URu6P4 in P-6m2 by r2SCAN meta-GGA -> uranium 6d occupation number per atom 2.8, occupied U 6d band center relative to the Fermi level -3.74 eV, uranium 5f occupation number per atom 2.9, occupied U 5f band center relative to the Fermi level -0.93 eV, ruthenium 4d occupation number per atom 7.3, occupied Ru 4d band center relative to the Fermi level -2.93 eV
Li$_2$SrRu$_2$O$_7$ in I4/mmm by r2SCAN meta-GGA -> E above hull 44 meV/atom, cohesive energy (E$_{coh}$) 4.90 eV/atom, ρ$_{calc}$ 5.28 g/cm^3
Zr$_4$Mn$_2$In$_5$ in P2/m by r2SCAN meta-GGA -> elastic constant C$_{11}$ 152 GPa, elastic constant C$_{12}$ 54.3 GPa, elastic constant C$_{13}$ 57.6 GPa, elastic constant C$_{22}$ 134 GPa, elastic constant C$_{23}$ 60.4 GPa, elastic constant C$_{33}$ 158 GPa
Mn2GaV2Se8 in Imm2 by r2SCAN meta-GGA -> local magnetic moment on Mn 3.74 μ_B, local magnetic moment on Ga 0.04 μ_B, local magnetic moment on V 1.77 μ_B
C$_8$H$_{10}$Cl$_2$N$_6$Zn in C2/c by r2SCAN+SOC -> energy separation of the spin-split valence bands 0.00 meV, valence-band linear Rashba/Dresselhaus spin-splitting coefficient 0.00 eV Å, conduction-band spin splitting 0.00 meV, spin-splitting coefficient α$_{CB}$ 0.00 eV Å
CsMgMn$_2$I$_8$ in R$\bar{3}$ by r2SCAN+U+rVV10 -> V/N 38.9 Å3/atom
A-type Eu2O3 in P-3m1 by HSE06 hybrid DFT -> calculated band-gap energy 3.03 eV [lab value: Eu2O3 (cubic, Ia-3): band gap = 4.3 eV]
Pb$_2$(CN$_2$)Br$_2$ in C2/m by r2SCAN+rVV10 -> hole effective mass along [100] 0.31 m_0, b-axis hole mass m$_h$,b 1.3 m_0, m$_h$* (⊥ ab plane) 2.0 m_0
Ni6InAl in P4/mmm by r2SCAN meta-GGA -> saturation magnetisation μ_0M_s 0.21 T, P(E$_F$) -60 %
CaGe(SO$_4$)$_3$ in R3c by r2SCAN meta-GGA -> rate of change of the band gap with pressure 186 meV/GPa, calculated band gap volume deformation potential -13.3 eV, calculated slope of the minimum direct gap vs. ln(V/V$_0$) -13.3 eV, bulk modulus B 71.4 GPa
CaPtCuGe$_2$ in I$\bar{4}$m2 by r2SCAN meta-GGA -> interband part of Im ε(ω) at a photon energy of 3 eV 11, interband part of Im ε(ω) at a photon energy of 5 eV 6.7
Mg$_3$Zr$_2$In$_3$ in Pmmm by r2SCAN meta-GGA -> wavelength of the reflectance dip 400 nm, dip reflectivity R$_{dip}$ 43 %
ordered Hf$_{0.25}$Ti$_{0.75}$As in P3m1 by r2SCAN meta-GGA -> reflectance (λ = 450 nm) 42 %, reflectance (λ = 550 nm) 45 %, reflectance (λ = 633 nm) 48 %, reflectance (λ = 650 nm) 48 %
VWIrPt in Pmmm by r2SCAN meta-GGA -> plasma energy 6.08 eV, root-mean-square Fermi velocity 6.44 ×10⁵ m/s, λ × ρ$_0$ 9.04 ×10⁻¹⁶ Ω m², minimum unscreened plasma frequency 5.96 eV, maximum plasma frequency 6.18 eV, ρ × λ (best axis) 8.48 ×10⁻¹⁶ Ω m²
Mg$_2$Ag$_6$Sn in C2/m by r2SCAN meta-GGA -> avg. Bader charge (Mg) 1.58 e, avg. Bader charge (Ag) -0.46 e, avg. Bader charge (Sn) -0.40 e
SrPd$_9$Pt$_3$ in C2/m by r2SCAN meta-GGA -> Re(ε) at 633 nm -10, imaginary relative permittivity (2nk) at 633 nm 19